First-principles data

With DFT (PBEsol), we obtain for tetragonal Rh2PtIn (100) [#139] (4.0 Å film) a surface energy of 1.8 J/m2.

With vdW-DF2, we obtain for tetragonal La5CS4 (110) [#87] (12.9 Å film) (remark: doubtful: it includes the strain energy of another functional's geometry) a surface energy of 0.8 J/m2.

Calculations on cubic TaW2Mo (110) [#225] (9.0 Å film) with SOGGA (remark: doubtful: it includes the strain energy of another functional's geometry) yield a surface energy of 3.5 J/m2.

Calculations on orthorhombic V2MoSi (110) [#40] (9.6 Å film) with OFR2 (remark: doubtful: it includes the strain energy of another functional's geometry) yield a surface energy of 2.9 J/m2.

Calculations on monoclinic In2GaP2As (010) [#8] (4.1 Å film) with r2SCAN+D3(BJ)-ATM yield a surface energy of 0.7 J/m2.

Calculations on tetragonal Mn3Fe (100) [#139] (7.0 Å film) with PET-OMat-S (machine-learned potential) yield a surface energy of 2.7 J/m2.

Calculations on the (11-20) surface of RbPbTlBr6 [P312] (11.3 Å film) with r2SCAN meta-GGA yield a surface energy of 0.1 J/m2.

With PET-OMAD-S (machine-learned potential), we obtain for rhombohedral Sc2SiSe (11-20) [#166] (3.8 Å film) a surface energy of 1.2 J/m2.

With DFT (PBEsol), we obtain for tetragonal ordered In0.25Ga0.75 (100) [#139] (8.1 Å film) a surface energy of 0.6 J/m2.

With PET-OMat-S (machine-learned potential), we obtain for tetragonal TiCo2Al2 (110) [#107] (11.9 Å film) a surface energy of 1.9 J/m2.

With EAM (force field), we obtain for hexagonal MgTi5 (11-20) [#187] (8.8 Å film) a surface energy of 1.3 J/m2.

With DFT (PBEsol), we obtain for cubic YPo (001) [#225] (12.5 Å film) a surface energy of 0.1 J/m2.

With HSE06 hybrid DFT, we obtain for orthorhombic TiNb2Ge6 (001) [#21] (13.5 Å film) (remark: doubtful: it includes the strain energy of another functional's geometry) a surface energy of 2.1 J/m2.

With r2SCAN+rVV10, we obtain for orthorhombic sodium monophosphide (001) [#19] (5.0 Å film) (remark: doubtful: it includes the strain energy of another functional's geometry) a surface energy of 0.4 J/m2.

Calculations on the (110) surface of ZrAgAl [Cmcm] (9.1 Å film) with WC (remark: doubtful: it includes the strain energy of another functional's geometry) yield a surface energy of 1.8 J/m2.

With HSE06 hybrid DFT, we obtain for monoclinic RuSeTe (001) [#14] (12.3 Å film) a surface energy of 0.8 J/m2.

Calculations on rhombohedral Sr2RhGa (11-20) [#160] (6.4 Å film) with r2SCAN+D3(BJ) yield a surface energy of 0.8 J/m2.

Calculations on the (11-20) surface of AgBr3 [R-3m] (12.5 Å film) with PET-OMAD-S (machine-learned potential) yield a surface energy of 0.1 J/m2.

Calculations on tetragonal Cd2Hg2ZnSe5 (100) [#119] (8.5 Å film) with HSE06 hybrid DFT yield a surface energy of 0.2 J/m2.

Calculations on trigonal TaWN2 (11-20) [#156] (7.5 Å film) with HSE06 hybrid DFT (remark: doubtful: it includes the strain energy of another functional's geometry) yield a surface energy of 1.2 J/m2.

Calculations on tetragonal ScTiCo2 (110) [#123] (8.4 Å film) with DFT (PBEsol) yield a surface energy of 1.9 J/m2.

Measurements on Fe2O3 (R-3c) find a mean surface energy of 1.357 J/m². Calculations on α-iron sesquioxide (11-20) [#167] (4.7 Å film) with HSE06 hybrid DFT (remark: doubtful: it includes the strain energy of another functional's geometry) yield a surface energy of 2.0 J/m2.

With DFT (PBEsol), we obtain for hexagonal TiPdGe (11-20) [#187] (10.6 Å film) a surface energy of 1.9 J/m2.

With HSE06 hybrid DFT, we obtain for trigonal Ba2MgF6 (10-10) [#164] (14.9 Å film) a surface energy of 0.6 J/m2.

With vdW-DF-C09, we obtain for orthorhombic SrAg2InGa (010) [#44] (6.7 Å film) (remark: doubtful: it includes the strain energy of another functional's geometry) a surface energy of 1.1 J/m2.

With HSE06 hybrid DFT, we obtain for the (100) surface of PdAu2Zn6 [C2/m] (16.7 Å film) (remark: doubtful: it includes the strain energy of another functional's geometry) a surface energy of 1.2 J/m2.

Calculations on hexagonal UHg2 (10-10) [#191] (8.8 Å film) with r2SCAN meta-GGA (remark: doubtful: it includes the strain energy of another functional's geometry) yield a surface energy of 0.9 J/m2.

With DFT (PBEsol), we obtain for Heusler ScPd2Al (110) [#225] (11.1 Å film) a surface energy of 1.4 J/m2.

Calculations on the (001) face of monoclinic potassium dichloroiodate(I) [#15] (13.0 Å film) with DFT-LDA (remark: doubtful: it includes the strain energy of another functional's geometry) yield a surface energy of 0.1 J/m2.

Calculations on orthorhombic LaY3In2 (110) [#26] (9.3 Å film) with r2SCAN meta-GGA (remark: doubtful: it includes the strain energy of another functional's geometry) yield a surface energy of 1.1 J/m2.

With DFT (PBEsol), we obtain for monoclinic Hf2Mo3Si4 (100) [#14] (12.5 Å film) a surface energy of 2.2 J/m2.

With r2SCAN meta-GGA, we obtain for orthorhombic BaAu (100) [#62] (12.4 Å film) a surface energy of 0.6 J/m2.